Calculated properties

chalcopyrite InGaP₂ (space group I4̄2d, No. 122) / r2SCAN meta-GGA / volumetric mass density 4.48 g/cc / energy above the lowest-energy combination of other phases 12 meV atom⁻¹ / cohesion energy 3.44 eV atom⁻¹
Pt₃Si₂ (space group P2₁/m, No. 11) / r2SCAN meta-GGA / volumetric mass density 14.20 g/cc / energy above the lowest-energy combination of other phases 166 meV atom⁻¹ / cohesion energy 5.83 eV atom⁻¹ / total density of states (TDOS) at EF 0.23 per eV per atom
Lu₃HfTe₄ (space group Pm3̄m, No. 221) / r²SCAN+rVV10 / volumetric mass density 9.58 g/cc / energy above the lowest-energy combination of other phases 324 meV atom⁻¹ / cohesion energy 4.81 eV atom⁻¹ / total density of states (TDOS) at EF 0.55 per eV per atom
Hf₂Nb₉Tc (space group C2/m, No. 12) / r2SCAN meta-GGA / volumetric mass density 9.80 g/cc / energy above the lowest-energy combination of other phases 20 meV atom⁻¹ / cohesion energy 6.48 eV atom⁻¹ / total density of states (TDOS) at EF 1.20 per eV per atom
SrHfTaVCo2RuSb4 (space group R3m) / DFT (PBEsol) / volumetric mass density 8.89 g/cc / energy above the lowest-energy combination of other phases 37 meV atom⁻¹
Cu₄ZnPt₃O₈ (space group C2/m, No. 12) / r²SCAN+U / volumetric mass density 9.16 g/cc / energy above the lowest-energy combination of other phases 35 meV atom⁻¹
KSc4B4O2N (space group P-3m1) / r2SCAN meta-GGA / volumetric mass density 3.72 g/cc / energy above the lowest-energy combination of other phases 83 meV atom⁻¹ / cohesion energy 6.10 eV atom⁻¹ / total density of states (TDOS) at EF 0.20 per eV per atom
Ba3IrO6 (space group C2/m) / r2SCAN meta-GGA / volumetric mass density 6.91 g/cc / energy above the lowest-energy combination of other phases -8 meV atom⁻¹ / cohesion energy 5.25 eV atom⁻¹
CrRu₅B₁₂ (space group P6̄2m, No. 189) / r2SCAN meta-GGA / volumetric mass density 7.30 g/cc / energy above the lowest-energy combination of other phases 1 meV atom⁻¹ / cohesion energy 6.39 eV atom⁻¹ / total density of states (TDOS) at EF 0.21 per eV per atom
LiZrPtIn (space group F4̄3m, No. 216) / r²SCAN+rVV10 / volumetric mass density 9.93 g/cc / cohesion energy 4.96 eV atom⁻¹
K12MoO6 (space group R-3) / r2SCAN meta-GGA / volumetric mass density 1.60 g/cc / energy above the lowest-energy combination of other phases 70 meV atom⁻¹ / cohesion energy 2.92 eV atom⁻¹ / total density of states (TDOS) at EF 0.29 per eV per atom
Na4NiO3 (space group C2/m) / r²SCAN+U / volumetric mass density 3.11 g/cc / energy above the lowest-energy combination of other phases 177 meV atom⁻¹
Sr2IrO4 (space group Cmce) / r2SCAN meta-GGA / volumetric mass density 7.37 g/cc / energy above the lowest-energy combination of other phases 6 meV atom⁻¹ / cohesion energy 5.35 eV atom⁻¹
Ca3Pt2Ga2 (space group Pbcm) / r2SCAN meta-GGA / volumetric mass density 6.90 g/cc / energy above the lowest-energy combination of other phases -32 meV atom⁻¹ / cohesion energy 4.26 eV atom⁻¹ / total density of states (TDOS) at EF 0.37 per eV per atom
Rb₂GeSbOS₃I (space group P2₁, No. 4) / r²SCAN+rVV10 / volumetric mass density 3.79 g/cc / cohesion energy 3.55 eV atom⁻¹
beta-MgAgSb / r2SCAN meta-GGA / volumetric mass density 6.33 g/cc / energy above the lowest-energy combination of other phases 46 meV atom⁻¹ / cohesion energy 2.62 eV atom⁻¹ / total density of states (TDOS) at EF 0.10 per eV per atom
Mg₃Ti₃O₂N₄ (space group P3̄m1, No. 164) / r2SCAN meta-GGA / volumetric mass density 4.43 g/cc / energy above the lowest-energy combination of other phases 9 meV atom⁻¹ / cohesion energy 5.83 eV atom⁻¹ / total density of states (TDOS) at EF 0.21 per eV per atom
FeCoNi2 (space group P4/mmm) / r2SCAN meta-GGA / volumetric mass density 8.79 g/cc / energy above the lowest-energy combination of other phases 194 meV atom⁻¹ / total density of states (TDOS) at EF 1.00 per eV per atom
KAgSe (space group Cmcm, No. 63) / r²SCAN+rVV10 / volumetric mass density 4.43 g/cc / energy above the lowest-energy combination of other phases 38 meV atom⁻¹ / cohesion energy 3.02 eV atom⁻¹ [observed: KAgSe (PbFCl type, P4/nmm): density 4.84 g/cm³ (X-ray density, X-ray diffraction)]
Se₅S (space group C2, No. 5) / r2SCAN meta-GGA / volumetric mass density 4.07 g/cc / energy above the lowest-energy combination of other phases 19 meV atom⁻¹
TiNbO₃N (space group Imm2, No. 44) / r2SCAN meta-GGA / volumetric mass density 4.58 g/cc / cohesion energy 6.66 eV atom⁻¹
TlPb (space group P6₃/mmc, No. 194) / DFT-LDA / volumetric mass density 12.14 g/cc / energy above the lowest-energy combination of other phases 7 meV atom⁻¹ / total density of states (TDOS) at EF 0.51 per eV per atom
Mn2V3F10 (space group C2/m) / r²SCAN+U / volumetric mass density 3.91 g/cc
LiAl3GeSb2 (space group P3m1) / r2SCAN meta-GGA / volumetric mass density 3.93 g/cc / cohesion energy 3.33 eV atom⁻¹
OsW2Te4 (space group P-1) / r2SCAN meta-GGA / volumetric mass density 9.74 g/cc / energy above the lowest-energy combination of other phases -29 meV atom⁻¹ / cohesion energy 4.87 eV atom⁻¹
KNaGa₂Bi₂Sb₆ (space group Pmn2₁, No. 31) / r²SCAN+rVV10 / volumetric mass density 5.87 g/cc / energy above the lowest-energy combination of other phases 8 meV atom⁻¹ / cohesion energy 2.75 eV atom⁻¹
YB2C3 (space group Cmmm) / r2SCAN meta-GGA / volumetric mass density 3.98 g/cc / energy above the lowest-energy combination of other phases 56 meV atom⁻¹ / cohesion energy 6.94 eV atom⁻¹ / total density of states (TDOS) at EF 0.15 per eV per atom
Bi7Te (space group R-3m) / r²SCAN+rVV10 / volumetric mass density 9.41 g/cc / energy above the lowest-energy combination of other phases 11 meV atom⁻¹ / cohesion energy 2.59 eV atom⁻¹ / total density of states (TDOS) at EF 0.28 per eV per atom
LiNi₃AlO₈ (space group R3̄m, No. 166) / r²SCAN+U / volumetric mass density 4.58 g/cc / energy above the lowest-energy combination of other phases 75 meV atom⁻¹
B1 PbS / optB86b-vdW / volumetric mass density 7.52 g/cc / energy above the lowest-energy combination of other phases -282 meV atom⁻¹ [observed: density 7.6 g/cm³ (galena)]
Ga2TaO3 (space group P-31m) / r²SCAN+rVV10 / volumetric mass density 6.96 g/cc / energy above the lowest-energy combination of other phases 204 meV atom⁻¹ / cohesion energy 5.75 eV atom⁻¹ / total density of states (TDOS) at EF 0.15 per eV per atom
TlBaMg₃V₃O₁₂ (space group C2/c, No. 15) / r2SCAN meta-GGA / volumetric mass density 4.81 g/cc / energy above the lowest-energy combination of other phases 29 meV atom⁻¹ / cohesion energy 5.60 eV atom⁻¹